r²SCAN run on La3FeC3 [Cmcm] (remark: doubtful) finished: volume = 18.6 Å³ per atom